At the r2SCAN+rVV10 level, B substituting for Se in free-standing monolayer 2H-WSe<sub>2</sub> shows a favoured charge state q for E<sub>F</sub> in the middle of the gap of -1 e. According to dielectric-dependent range-separated hybrid r2SCAN, Hf substituting for Mo in free-standing monolayer 2H-MoS<sub>2</sub> has a favoured charge state q for E<sub>F</sub> in the middle of the gap of -1 e, an upper end of the range of stable charges of 1 e and a lowest thermodynamically stable charge state of -2 e.